Formula & Symmetry & System & Theory & Result \\
\hline
RbCuGeF6 & P312, #149 & - & BEEF-vdW & min. optical phonon freq. at Γ (imag. as negative) -44.70 cm-1 \\
CuAlSiO4 & I-4, #82 & - & HSE06 & calculated direct band gap 3.264 eV \\
Sr2Cu2Cr2TeS5 & Pm, #6 & - & r2SCAN & ΔHf -1.20 eV/atom \\
W3MoO12 & Pmm2, #25 & +1% biaxial strain in the (010) plane & r2SCAN & conduction-band effective mass 0.27 m_e \\
Mg4In3Ge & P4/mmm, #123 & - & PET-OMat-S (machine-learned potential) & atomic volume 22.6 Å3/atom \\
Cu3PS4 & P-43m & - & PET-OMAD-S (machine-learned potential) & polycrystalline longitudinal sound velocity 5.656 km/s; vt (polycrystal) 2.781 km/s; Debye temperature ΘD from the average sound velocity 363.4 K \\
Sr2NiO3Br & P4/nmm, #129 & - & PET-OMat-S (machine-learned potential) & min. optical phonon freq. at Γ (imag. as negative) 34.20 cm-1 \\
Li2Sn3SiTe6 & C2/m & - & PET-OMAD-S (machine-learned potential) & min. optical phonon freq. at Γ (imag. as negative) 25.13 cm-1 \\